| Compound | Space group | System | Theory | Average nearest-neighbor distance [Å] | Film thickness t from the outermost nuclear positions [Å] | Shortest interatomic distance [Å] |
|---|---|---|---|---|---|---|
| Al1 As1 In1 Sb1 | P3m1, No. 156 | (112̄0) surface, t_film = 6.5 Å | DFT-HSE06 | 2.574 | 5.176 | 2.413 |